Computed values

We ran r2SCAN+rVV10 on MgRu2O6 (Pbcn) and found that its stabilisation energy of spiral magnetic order with respect to the lowest-energy collinear order is 0.0 meV per magnetic atom, its spin rotation per unit length along the spiral propagation direction is 0 ° per nm, its angular deviation δθ from collinearity for the nearest twisted spin pair in the magnetic spiral is 0.00 deg and its share of the cost of twisting the spins removed by exchange frustration is 45 %.
When Mn₂SiO₆ (P4₂/mnm, no. 136) is calculated with r2SCAN+U, the stabilisation energy of spiral magnetic order with respect to the lowest-energy collinear order is 0.0 meV per magnetic atom, the share of the cost of twisting the spins removed by exchange frustration is 30 %, the angular deviation δθ from collinearity for the nearest twisted spin pair in the magnetic spiral is 0.00 deg and the spin rotation per unit length along the spiral propagation direction is 0 ° per nm.
When ZnCoO₂ (P3m1, no. 156) is calculated with r2SCAN+U, the stabilisation energy of spiral magnetic order with respect to the lowest-energy collinear order is 2.2 meV per magnetic atom, the modulation period of the spiral spin structure is 5 angstrom and the spin rotation per unit length along the spiral propagation direction is 740 ° per nm.
When La₂MgMnO₆ (R3̄, no. 148) is calculated with r2SCAN+U, the stabilisation energy of spiral magnetic order with respect to the lowest-energy collinear order is 0.0 meV per magnetic atom, the angular deviation δθ from collinearity for the nearest twisted spin pair in the magnetic spiral is 0.00 deg and the spin rotation per unit length along the spiral propagation direction is 0 ° per nm.
When Pt₂MnIn (I4/mmm, no. 139) is calculated with r²SCAN, the stabilisation energy of spiral magnetic order with respect to the lowest-energy collinear order is 10.6 meV per magnetic atom, the spin rotation per unit length along the spiral propagation direction is 125 ° per nm, the modulation period of the spiral spin structure is 29 angstrom and the angular deviation δθ from collinearity for the nearest twisted spin pair in the magnetic spiral is 47 deg.
When MnPtGe (Pnma) is calculated with r²SCAN, the stabilisation energy of spiral magnetic order with respect to the lowest-energy collinear order is 0.0 meV per magnetic atom, the spin rotation per unit length along the spiral propagation direction is 0 ° per nm and the angular deviation δθ from collinearity for the nearest twisted spin pair in the magnetic spiral is 0.00 deg.
We ran r²SCAN on HfMnGe (P6̄2m, no. 189) and found that its stabilisation energy of spiral magnetic order with respect to the lowest-energy collinear order is 0.0 meV per magnetic atom, its spin rotation per unit length along the spiral propagation direction is 0 ° per nm, its angular deviation δθ from collinearity for the nearest twisted spin pair in the magnetic spiral is 0.00 deg and its share of the cost of twisting the spins removed by exchange frustration is 15 %.
When Sr₂Cu(PO₄)₂ (C2/m, no. 12) is calculated with r2SCAN+U, the stabilisation energy of spiral magnetic order with respect to the lowest-energy collinear order is 0.0 meV per magnetic atom, the angular deviation δθ from collinearity for the nearest twisted spin pair in the magnetic spiral is 0.00 deg and the spin rotation per unit length along the spiral propagation direction is 0 ° per nm.
When BiWO₄ (Pna2₁, no. 33) is calculated with r2SCAN+U, the stabilisation energy of spiral magnetic order with respect to the lowest-energy collinear order is 0.0 meV per magnetic atom, the spin rotation per unit length along the spiral propagation direction is 0 ° per nm, the angular deviation δθ from collinearity for the nearest twisted spin pair in the magnetic spiral is 0.00 deg and the share of the cost of twisting the spins removed by exchange frustration is 10 %.
When FeMoF₆ (P2/c, no. 13) is calculated with r2SCAN+U, the stabilisation energy of spiral magnetic order with respect to the lowest-energy collinear order is 0.0 meV per magnetic atom, the share of the cost of twisting the spins removed by exchange frustration is 20 %, the angular deviation δθ from collinearity for the nearest twisted spin pair in the magnetic spiral is 0.00 deg and the spin rotation per unit length along the spiral propagation direction is 0 ° per nm.
We ran r2SCAN+U on CuFeRh₂O₅ (P6̄m2, no. 187) and found that its stabilisation energy of spiral magnetic order with respect to the lowest-energy collinear order is 18.2 meV per magnetic atom, its spin rotation per unit length along the spiral propagation direction is 756 ° per nm, its modulation period of the spiral spin structure is 5 angstrom and its angular deviation δθ from collinearity for the nearest twisted spin pair in the magnetic spiral is 60 deg.
We ran r²SCAN on Mn₂CoNi₂ (C2/m, no. 12) and found that its stabilisation energy of spiral magnetic order with respect to the lowest-energy collinear order is 0.0 meV per magnetic atom, its spin rotation per unit length along the spiral propagation direction is 0 ° per nm, its angular deviation δθ from collinearity for the nearest twisted spin pair in the magnetic spiral is 0.00 deg and its share of the cost of twisting the spins removed by exchange frustration is 0.00 %.